DFT results

1. NiGaCrO4 (Imma, no. 74): r2SCAN+U mean Ni spin magnetic moment including the spin polarization it induces 2 Bohr magnetons, mean Cr spin magnetic moment including the spin polarization it induces 3 Bohr magnetons
2. Cs2VIBr5 (I4mm, no. 107): r2SCAN+U+rVV10 mean V spin magnetic moment including the spin polarization it induces 1 Bohr magnetons
3. Zr4MnNi (I422, no. 97): r2SCAN meta-GGA mean Mn spin magnetic moment including the spin polarization it induces 2.62 Bohr magnetons
4. KCr3Se3 (P63/m): r2SCAN meta-GGA mean Cr spin magnetic moment including the spin polarization it induces 3.48 Bohr magnetons
5. LiNiPt2 (Cmmm, no. 65): r2SCAN meta-GGA mean Ni spin magnetic moment including the spin polarization it induces 1.04 Bohr magnetons
6. V2SnC (R-3m, no. 166): r2SCAN meta-GGA mean V spin magnetic moment including the spin polarization it induces 1.01 Bohr magnetons
7. orthorhombic Nd2NiO4 (Cmce, no. 64): r2SCAN meta-GGA mean Ni spin magnetic moment including the spin polarization it induces 1.82 Bohr magnetons
8. Sr2CdIrO6 (P21/c): r2SCAN meta-GGA mean Ir spin magnetic moment including the spin polarization it induces 3 Bohr magnetons
9. ZnMnF4 (C2/c, no. 15): r2SCAN+U mean Mn spin magnetic moment including the spin polarization it induces 5 Bohr magnetons
10. Ca2FeO3Cl (P4/nmm, no. 129): r2SCAN meta-GGA mean Fe spin magnetic moment including the spin polarization it induces 4.68 Bohr magnetons
11. Cu2MoBr6 (C2/m, no. 12): r2SCAN meta-GGA mean Cu spin magnetic moment including the spin polarization it induces 0.47 Bohr magnetons, mean Mo spin magnetic moment including the spin polarization it induces 2.84 Bohr magnetons
12. Sc3TiZn4 (P4/mmm, no. 123): r2SCAN meta-GGA mean Ti spin magnetic moment including the spin polarization it induces 1.22 Bohr magnetons
13. Dy3ReO7 (C2221, no. 20): r2SCAN meta-GGA mean Re spin magnetic moment including the spin polarization it induces 1.86 Bohr magnetons
14. RbTl2VI6 (R3, no. 146): r2SCAN+U+rVV10 mean V spin magnetic moment including the spin polarization it induces 2 Bohr magnetons
15. LaMnN3 (C2/m, no. 12): r2SCAN meta-GGA mean Mn spin magnetic moment including the spin polarization it induces 2.52 Bohr magnetons
16. BaSr3Ni (Pm-3m, no. 221): r2SCAN meta-GGA mean Ni spin magnetic moment including the spin polarization it induces 0.37 Bohr magnetons